Simulation summary

Task: estimate the r²SCAN+rVV10 result for a C atom (in C2H5; bonded to 3 H and C) of reacted AlEt3 (split into C4H10Al (on Hf and O) and C2H5 (on Hf)) on clean (001)-oriented monoclinic HfO2 surface (adsorbed at an areal density of 0.95/nm²) (remark: the surface is metastable, as it has a lower form; other products may be lower).
Answer: length of the C–H bond 1.09 Å, C-C bond distance 1.53 Å and perpendicular height above the outermost heavy atom of the adsorbate-free substrate 1.5 Å

Q: What does r²SCAN+rVV10 give for a C atom (bonded to H, 2 C and Co; C-C 1.46 Å, C-Co 2.11 Å) of intact adsorbed CoCp2 on pristine ruthenium (0001) substrate (adsorbed at an areal density of 0.99/nm²) (remark: may be in another magnetic state)?
A: The length of the C–H bond is 1.08 Å and the perpendicular height above the outermost heavy atom of the adsorbate-free substrate is 2.2 Å.